Relaxed structures from a DFT study of the gas-phase ligand exchange BHCl2 + BH3 → BH2Cl + BH2Cl

They can include metastable forms and fragments. Learned potentials proposed many of the starting structures.

The products' complex (2 B, 2 Cl and 4 H atoms, singlet), relaxed in ωB97X-D3(BJ):
8
pbc="F F F"
Cl 1.668 -1.311 0.835
B 0.048 -0.832 0.314
H 0.05 -0.367 -0.928
Cl 1.056 1.96 -0.49
B -0.254 0.783 -0.34
H -0.339 0.298 0.892
H -0.866 -1.591 0.396
H -1.362 1.06 -0.678

The reactants' complex (2 B, 2 Cl and 4 H atoms, singlet), relaxed in ωB97X-D3(BJ):
8
pbc="F F F"
Cl -1.45 1.015 1.443
B -0.061 0.698 0.397
H -0.48 0.296 -0.824
Cl 1.193 1.933 0.236
B 0.073 -0.829 -0.472
H 1.029 -0.991 -1.163
H -0.8 -1.627 -0.328
H 0.496 -0.493 0.712
